Computed values

Pb3O4 (Pbam), Pt substituting for Pb (site 2 of 2), 1 in 12; DFT-HSE06; calculated widest gap near the Fermi level 1.803 eV; calculated gap between filled and empty levels 1.803 eV; vs measured: Pb3O4 (P42/mbc): band gap 2.1 eV (n-type)
monoclinic TaGdO4 (P2/c); DD-r2SCANH; largest spin moment on one atom 6.953 μB
orthorhombic Sc3As2 (Pnma), (010) surface plane, 3.9 Å film; DFT-HSE06; calculated band gap 0.00 eV
tetragonal CoYLa2Mg (P4/mmm), Co(La)^× center, 30-atom cell; DFT-r2SCAN; density of states within about 0.4 eV of the Fermi level 1.058 states/eV per atom; spin polarisation near the Fermi level -3.64 %; net spin moment of the cell 0.473 μB; largest spin moment on one atom 2.088 μB
orthorhombic HgCd2SeTe2 (Cmc2_1), (010) surface plane, 3.9 Å film; DFT-HSE06; calculated band gap 2.19 eV
tetragonal InFe2Zr2 (P4/mbm), Ta(Zr) center, 1 in 12; DFT-r2SCAN; substitution energy 0.85 eV
wurtzite-derived β-GaCuO2, Ge(Ga) center, 1 in 8; DFT-r2SCAN; calculated gap between filled and empty levels 0.000 eV
LaAuSn (F-43m), (110) surface, 4.9 Å film; r2SCAN+D3(BJ); surface energy 1.20 J/m2